Calculated properties

formula & system & functional & remark & result \\
\hline
sulfur–xenon neutral-atom pair in isolation & lowest unrestricted SCF solution located & scalar-relativistic r²SCAN & - & 2M_S at R = 0.7 Å 4; 2M_S at R = 0.8 Å 4; 2M_S at R = 0.9 Å 4; 2M_S at R = 1 Å 0.00; 2M_S at R = 1.1 Å 0.00; 2M_S at R = 1.2 Å 0.00 \\
an isolated pair of neutral K and V atoms & lowest electronic state found, spin-unrestricted & scalar-relativistic r²SCAN & - & 2M_S at R = 1.8 Å 4; 2M_S at R = 2 Å 6; 2M_S at R = 2.2 Å 6; 2M_S at R = 2.4 Å 4; 2M_S at R = 2.6 Å 4 \\
an isolated pair of neutral F and Au atoms & lowest electronic state found, spin-unrestricted & scalar-relativistic r²SCAN & - & 2M_S at R = 0.6 Å 0.00; 2M_S at R = 0.7 Å 0.00; 2M_S at R = 0.8 Å 0.00; 2M_S at R = 0.9 Å 0.00; 2M_S at R = 1 Å 0.00; 2M_S at R = 1.1 Å 0.00 \\
an isolated pair of neutral Li and Hf atoms & lowest electronic state found, spin-unrestricted & scalar-relativistic MP2 & unlike r2SCAN's & 2M_S at R = 0.45 Å 1; 2M_S at R = 1.8 Å 1 \\
phosphorus–selenium neutral-atom pair in isolation & lowest unrestricted SCF solution located & scalar-relativistic r²SCAN & - & 2M_S at R = 1.8 Å 1; 2M_S at R = 2 Å 1 \\
an isolated pair of neutral Ti and As atoms & lowest electronic state found, spin-unrestricted & scalar-relativistic ωB97M-V & unlike r2SCAN's & 2M_S at R = 1.6 Å 1 \\
nickel–xenon neutral-atom pair in isolation & lowest unrestricted SCF solution located & scalar-relativistic r²SCAN & - & 2M_S at R = 2.6 Å 2; 2M_S at R = 2.8 Å 2 \\
chromium–tantalum neutral-atom pair in isolation & lowest unrestricted SCF solution located & scalar-relativistic r²SCAN & spin-contaminated, so the true ground state's may differ & 2M_S at R = 1.6 Å 1; 2M_S at R = 1.8 Å 1; 2M_S at R = 2 Å 1 \\
an isolated pair of neutral Ca and Tl atoms & lowest electronic state found, spin-unrestricted & scalar-relativistic PBE0 & unlike r2SCAN's & 2M_S at R = 2.6 Å 1 \\
lithium–cesium neutral-atom pair in isolation & lowest unrestricted SCF solution located & scalar-relativistic r²SCAN & - & 2M_S at R = 2.4 Å 0.00; 2M_S at R = 2.6 Å 0.00; 2M_S at R = 2.8 Å 0.00; 2M_S at R = 3 Å 0.00 \\
krypton–lanthanum neutral-atom pair in isolation & lowest unrestricted SCF solution located & scalar-relativistic r²SCAN & - & 2M_S at R = 0.35 Å 1; 2M_S at R = 0.4 Å 3; 2M_S at R = 0.45 Å 1; 2M_S at R = 0.5 Å 1; 2M_S at R = 0.6 Å 7; 2M_S at R = 0.7 Å 1 \\
an isolated pair of neutral Na and In atoms & lowest electronic state found, spin-unrestricted & scalar-relativistic ωB97M-V & unlike r2SCAN's & 2M_S at R = 0.4 Å 0.00; 2M_S at R = 2.6 Å 0.00 \\
cobalt–nickel neutral-atom pair in isolation & lowest unrestricted SCF solution located & scalar-relativistic r²SCAN & - & 2M_S at R = 1.4 Å 3; 2M_S at R = 1.5 Å 3; 2M_S at R = 1.6 Å 3; 2M_S at R = 1.8 Å 3; 2M_S at R = 2 Å 3 \\
fluorine–manganese neutral-atom pair in isolation & lowest unrestricted SCF solution located & scalar-relativistic r²SCAN & - & 2M_S at R = 0.45 Å 0.00; 2M_S at R = 0.5 Å 0.00; 2M_S at R = 0.6 Å 2; 2M_S at R = 0.7 Å 2; 2M_S at R = 0.8 Å 0.00; 2M_S at R = 0.9 Å 0.00 \\
scandium–platinum neutral-atom pair in isolation & lowest unrestricted SCF solution located & scalar-relativistic r²SCAN & - & 2M_S at R = 0.7 Å 1; 2M_S at R = 0.8 Å 1; 2M_S at R = 0.9 Å 1; 2M_S at R = 1 Å 1; 2M_S at R = 1.1 Å 1; 2M_S at R = 1.2 Å 1 \\
lithium–beryllium neutral-atom pair in isolation & lowest unrestricted SCF solution located & scalar-relativistic Hartree-Fock & unlike r2SCAN's & 2M_S at R = 1.3 Å 3; 2M_S at R = 1.4 Å 3 \\